Computed values

formula & space group & system & theory & remark & ω$_{max}$(Γ) [cm⁻¹] \\
\hline
zinc metasilicate ilmenite & - & uniaxial [1-100] strain of -2.25% & r2SCAN & without LO-TO splitting & 813 \\
Sn5SSe2Te2 & I4mm & - & PBEsol & without LO-TO splitting & 193 \\
rhombohedral ZrLa$_{2}$MgO$_{6}$ & R3 & - & r2SCAN & doubtful; without LO-TO splitting & 704 \\
tetragonal ZnFe$_{2}$MnN & P4/mmm & +1% isotropic strain within the (110) plane & PBEsol & without LO-TO splitting & 576 \\
monoclinic InTlRbCsO$_{4}$ & P2/m & - & PBEsol & without LO-TO splitting & 455 \\
cubic Na$_{2}$ZnMgF$_{6}$ & Fm-3m & - & HSE06 & without LO-TO splitting & 572 \\
trigonal AlIn$_{3}$N$_{3}$P & P3m1 & - & r2SCAN & without LO-TO splitting & 723 \\
TlTaF6 & Fm-3m & - & SevenNet-l3i5 (machine-learned potential) & without LO-TO splitting & 674 \\
trigonal AgYTe$_{2}$ & P-3m1 & - & PBEsol & without LO-TO splitting & 178 \\
orthorhombic MgAgLa$_{2}$ & Amm2 & - & PBEsol & without LO-TO splitting & 229 \\
stannite-type ZnCu$_{2}$GeTe$_{4}$ & - & uniaxial [100] strain of +0.75% & r2SCAN & without LO-TO splitting & 222 \\
trigonal PbH$_{2}$CdO$_{2}$Cl$_{2}$ & P3m1 & - & HSE06 & without LO-TO splitting & 3787 \\
monoclinic ordered Hf$_{0.5}$Zr$_{0.5}$O$_{2}$ & P2/c & - & PBEsol & without LO-TO splitting & 786 \\
rhombohedral In$_{4}$HgP$_{4}$Se & R3m & - & PET-OMat-S (machine-learned potential) & without LO-TO splitting & 311 \\
stannite-type HgCu$_{2}$GeS$_{4}$ & - & -0.5% isotropic strain within the (110) plane & r2SCAN & without LO-TO splitting & 376 \\
TiAl3-type InPd$_{3}$ & I4/mmm & under 2.5 GPa & r2SCAN & without LO-TO splitting & 206 \\